Calculations on Ba4SrCaO6 (space group C2/m) with LDA yield an enthalpy of formation of -3.1 eV per atom. Calculations on a nickel dopant on a niobium site in rhombohedral KNbO3 (25% Ni) with PBEsol yield a length of lattice vector a of 5.558 Å, a c-axis length of 6.807 Å, an average of the 6 shortest interatomic distances from the doping site of 1.935 Å and a relative change in volume per atom of -5.483 %. Calculations on a rhombohedral SnGe3S2Se2(11-20) slab (space group R3m, No. 160) (7.8 Å film) with r²SCAN yield an E_vac − E_CBM of 4.0 eV. Calculations on WPt3Ni (space group C2/c) with SevenNet-0 (machine-learned potential) (remark: without LO-TO splitting) yield a highest phonon wavenumber at q = 0 (without LO–TO splitting) of 165 cm^-1. Calculations on a copper dopant on a nickel site (site 3 of 3) in orthorhombic Ca2IrNi4Sb3 (space group C222, No. 21) (1 in 12) with r2SCAN+rVV10 yield an average DOS within approximately ±0.4 eV of the Fermi level of 0.751 states/eV per atom. With HSE06, we obtain for triclinic AlGa4NP4 (space group P1, No. 1) a calculated band-gap energy of 2.3 eV. Calculations on neutral interstitial oxygen in orthorhombic MgTe (space group Imm2, No. 44) (under +0.5% of biaxial strain in the (110) plane, 32-atom cell, Mg-rich) with PBEsol (remark: doubtful) yield a ΔE_f of -0.8 eV. With r²SCAN, we obtain for a neutral oxygen monovacancy (site 6 of 8) in monoclinic NbTi3O8 (space group Cm, No. 8) (36-atom cell) an avg. 1NN radial relaxation around the defect (+ outward, − inward) of 0.188 Å and a greatest distance moved by any host atom of 0.291 Å. Calculations on a rhombohedral Hf2PtNiSi2(11-20) slab (space group R3m, No. 160) (4.2 Å film) with HSE12s (remark: doubtful: it includes the strain energy of another functional's geometry) yield an E_surf of 2.2 J/m2. With r²SCAN, we obtain for rhombohedral ordered Ba0.5Ca0.5F (space group R-3m, No. 166) a volume per atom of 26 Å³/atom. Experiment gives Na2ZrCl6 (P-3m1) a density of 2.34 g/cm³. Calculations on rhombohedral Na2ZrCl6 (space group R-3, No. 148) with r2SCAN+D3(BJ) yield a length of lattice vector a of 6.799 Å, a c-axis length of 17.26 Å, a density of 2.523 g/cm3, an avg. NN distance r_NN of 2.545 Å and a mean spacing of neighbouring layers of 5.753 Å. Calculations on a neutral Ga vacancy (5-fold site) in La2Pt4NiGa3 (space group P-4m2) (30-atom cell, from the pure elements) with optPBE-vdW (remark: doubtful: it includes the strain energy of another functional's geometry) yield a ΔE_f of 1.7 eV. With vdW-DF, we obtain for monoclinic BaSr2Ag3O6 (space group C2/m, No. 12) an enthalpy of formation of -1.8 eV per atom. With r2SCAN+rVV10, we obtain for a zinc dopant on a copper site in tetragonal Ti2Pt2NiCuAl2 (space group P-4m2, No. 115) (1 in 4) (remark: doubtful: it includes the strain energy of another functional's geometry) a substitutional energy of 0.1 eV. With HSE06, we obtain for a tetragonal Cs2CaF4(001) slab (space group I4/mmm, No. 139) (22.1 Å film) an avg. NN distance r_NN of 2.482 Å, a film thickness t from the outermost nuclear positions of 19.45 Å and a separation of the closest pair of atoms of 2.235 Å. With r²SCAN, we obtain for Co substituting for Ni (4-fold site) in Sr2IrNi3Sn4 (space group P-4m2) (1 in 12) a substitutional energy of 0.6 eV. Calculations on a neutral cobalt-on-silicon antisite defect in orthorhombic TaCoSi (space group Pnma, No. 62) (24-atom cell) with PBEsol yield an average DOS within approximately ±0.4 eV of the Fermi level of 0.606 states/eV per atom. Calculations on a lead dopant on a silicon site (site 8 of 8) in orthorhombic Si4CGe3 (space group Pmm2, No. 25) (12.5% Pb) with r²SCAN yield an average DOS within approximately ±0.4 eV of the Fermi level of 0.121 states/eV per atom. Calculations on a monoclinic RuP4(010) slab (9.3 Å film) with PBEsol yield an E_surf of 2.0 J/m2. Calculations on an arsenic dopant on an oxygen site (site 1 of 2) in ramsdellite-type TiO2 (1 in 16) with DD-RSH-CAM yield a net spin magnetic moment per cell of 1 Bohr magnetons and a largest local magnetic moment (spin contribution) of 0.397 Bohr magnetons. With PBEsol, we obtain for tetragonal YZr2Zn (space group P4mm, No. 99) a calculated band-gap energy of 0.0 eV. Calculations on Al substituting for Sn (next to 2 Ag, 6 Cu and 4 Ni) in Ni4AgCu4Sn3 (space group Cm) (1 in 9) with PBEsol yield a substitutional energy of -0.8 eV. With HSE06, we obtain for ZnInGa (space group P4/nmm) an average DOS within approximately ±0.4 eV of the Fermi level of 0.351 states/eV per atom. Calculations on orthorhombic Y3ZnN (space group Cmcm, No. 63) with r²SCAN yield an enthalpy of formation of -0.9 eV per atom.